Simulation summary

LDA predicts that In2GaYN4 in Pm has an electron effective mass m* of 0.11 m_0.
SCAN predicts that AlBNAs in P-6m2 has an electron effective mass m* of 0.26 m_0.
mBJ gives HfZrTi2O8 in C222 (-1.5% uniaxial strain along [010]) (remark: doubtful) an electron effective mass m* of 1.09 m_0.
r²SCAN+D4 predicts that Mg2C (magnesium methanide) in Fm-3m (-1.2% uniaxial strain along [001]) (remark: doubtful) has an electron effective mass m* of 0.27 m_0.